DFT results

| Formula | Case | Method | Remark | Electric quadrupole interaction constant C_Q(⁶⁷Zn) [MHz] | Quadrupole asymmetry parameter η |
|---|---|---|---|---|---|
| amorphous InGaZnO4 of low density (5.24 g/cm³) | Zn atom (bonded to 4 O; 2.35 Å from the defect) at interstitial H (charge +1; as a hydroxyl; nearest metals Zn at 2.4 Å, Zn at 2.4 Å, In at 2.7 Å, In at 2.7 Å and In at 2.7 Å) | DFT (r2SCAN) | such values missed their lab check; a learned potential made the glass | 21.3 | 0.50 |